Simulation summary

AuCu2GeTe4 (space group I-42m), neutral Cu vacancy, 32-atom cell by DFT-r2SCAN => average DOS within approximately ±0.4 eV of the Fermi level 0.497 states/eV per atom
tetragonal FeCo$_5$Ni$_2$(100) slab (space group I4/mmm, #139), 5.2-Å-thick slab by r²SCAN+rVV10 (remark: doubtful: it includes the strain energy of another functional's geometry) => surface energy γ 2.76 J m⁻²
rhombohedral NbSeTe (space group R3m, #160), 2D sheet, 1L nanosheet by r²SCAN+D3(BJ) => mean nearest-neighbor separation 2.667 Å, vertical height h between the lowest and highest atoms 3.469 Å, a-axis lattice constant 3.583 Å
hexagonal ZrO (space group P-62m), (10-10) surface, 16.7 Å film by HISS => work function Φ 3.71 eV
tetragonal CoCu$_7$ (space group I4/mmm, #139), neutral Co on the Cu site (site 3 of 3), copper-rich, 32 atoms/cell by MACE-MPA-0 (machine-learned potential) => E$_{form}$ -0.37 eV
orthorhombic InNiO$_3$ (space group Pnma, #62) by DFT (LDA) => net magnetic moment μ 0.00 μB/atom
tetragonal V$_3$Sn (space group P4/mmm, #123), In on the Sn site, substitution level 1/8 by DFT-r2SCAN => average DOS within approximately ±0.4 eV of the Fermi level 0.867 states/eV per atom
orthorhombic BeHg$_3$Te$_4$ (space group Amm2, #38), Br on the Te site (next to 1 Be and 3 Hg), substitution level 1/16 by DFT-r2SCAN => a-axis lattice constant 4.452 Å, cell length b 9.086 Å, c-axis length 12.85 Å, doped-site bond distance d$_{avg}$, averaged over the 4 nearest neighbours 3.165 Å, per-atom volume change ΔV/V$_0$ 1.623 %
monoclinic ordered Mg$_{0.5}$Hg$_{0.5}$S(010) slab (space group Cm, #8), 4.1-Å-thick slab by DFT-HSE06 => calculated smallest direct gap 3.140 eV
CuPbAsO4 (space group P-1), (010) surface, 11.4 Å film by r²SCAN+SOC => ionization energy 5.67 eV
cubic TaCo$_4$Ag (space group F$\bar{4}$3m, #216), Au on the Ag site, substitution level 1/4 by DFT-HSE06 (remark: doubtful: it includes the strain energy of another functional's geometry) => ΔE$_{sub}$ -1.23 eV
hexagonal Ta$_3$NbCr$_3$ (space group P$\bar{6}$m2, #187) by HISS => average DOS within approximately ±0.4 eV of the Fermi level 0.537 states/eV per atom, mixing enthalpy with respect to P6/mmm Ta$_4$Cr$_3$ and P6/mmm Nb$_4$Cr$_3$ -3.379 meV per atom
cubic Sc$_2$Ir$_6$B(111) slab (space group Fm$\bar{3}$m, #225), 4.6-Å-thick slab by DFT-HSE06 => calculated bandgap energy 0.00 eV
tetragonal TiNbPdZn(110) slab (space group P4mm, #99), 4.0-Å-thick slab by DFT-PBEsol (remark: doubtful) => average DOS within approximately ±0.2 eV of the Fermi level 0.962 states/eV per atom
ZrAu$_2$, (100) thin film, ~7 Å thick, outermost Au replaced by Ag by DFT-PBEsol => calculated bandgap energy 0.00 eV
tetragonal VRh$_8$(110) slab (space group I4/mmm, #139), 11.3-Å-thick slab by r²SCAN+SOC => average DOS within approximately ±0.2 eV of the Fermi level 1.252 states/eV per atom
hexagonal PdNi$_5$(11$\bar{2}$0) slab (space group P$\bar{6}$m2, #187), 5.1-Å-thick slab by DFT-r2SCAN => work function Φ 4.34 eV
trigonal V$_2$Ru(11$\bar{2}$0) slab (space group P$\bar{3}$m1, #164), 10.3-Å-thick slab by DFT-PBEsol => work function Φ 4.60 eV
trigonal Fe$_5$Si(11$\bar{2}$0) slab (space group P$\bar{3}$m1, #164), 7.9-Å-thick slab by WC => calculated bandgap energy 0.00 eV
monoclinic CdZn$_5$SSe$_5$ (space group Cm, #8), neutral Zn self-interstitial, supercell size: 36 atoms, reference: pure elements by DFT-r2SCAN => E$_{form}$ 2.60 eV
Y3ScO (space group Pm-3m), neutral Y vacancy, 35-atom cell, from the pure elements by DFT-r2SCAN => E$_{form}$ 2.01 eV
Sn2SeSC2N2F2 (space group Pmn21) by rev-vdW-DF2 => atomic volume 20.0 Å3/atom
ZnIr2Sn2 (space group P-3m1), neutral C interstitial, 30-atom cell by DFT-r2SCAN => average DOS within approximately ±0.4 eV of the Fermi level 0.279 states/eV per atom
tetragonal FeCo$_2$Pt (space group P4/mmm, #123), Zn on the Fe site, Zn doping level: 25% by DFT-HSE06 => average DOS within approximately ±0.4 eV of the Fermi level 0.227 states/eV per atom, spin polarisation near the Fermi level -36.23 %, total spin magnetic moment of the cell 26.55 Bohr magnetons, maximum spin magnetic moment on a single atom 3.484 Bohr magnetons
tetragonal Nb$_2$Ru$_3$Al(110) slab (space group P4/mmm, #123), 6.6-Å-thick slab by DFT-HSE06 (remark: doubtful: it includes the strain energy of another functional's geometry) => surface energy γ 2.38 J m⁻²
tetragonal AgZnPS$_4$(100) slab (space group I$\bar{4}$, #82), 14.2-Å-thick slab by DFT-HSE06 => calculated bandgap energy 3.59 eV; vs expt.: bulk AgZnPS4 (phase not stated): band gap 2.76 eV
La4Fe4Si5Ge3 (space group Cm) by DFT-PBEsol => formation energy from the elements -0.70 eV atom⁻¹
monoclinic Ca$_4$Bi$_6$O$_{13}$ (space group Pm, #6), K on the Ca site, substitution level 1/8 by DFT-PBEsol => ΔE$_{sub}$ 4.47 eV
hexagonal IrB$_3$ (space group P6$_3$/mmc, #194), Al on the B site (6-fold site), substitution level 1/54 by mBEEF => average DOS within approximately ±0.4 eV of the Fermi level 0.398 states/eV per atom
monoclinic Ta$_2$Ni$_5$ (space group C2/c, #15), neutral Ni vacancy (11-fold site), nickel-rich, 28 atoms/cell by rVV10 (remark: doubtful: it includes the strain energy of another functional's geometry) => E$_{form}$ 1.35 eV
tetragonal Ca$_2$PtPd$_3$Al$_4$ (space group P$\bar{4}$m2, #115), neutral Ca on the Al site (site 3 of 3), 40-atom host supercell by r²SCAN+rVV10 => average DOS within approximately ±0.4 eV of the Fermi level 0.429 states/eV per atom
orthorhombic Ir$_5$Rh$_4$(001) slab (space group Immm, #71), 17.1-Å-thick slab by HISS => calculated bandgap energy 0.00 eV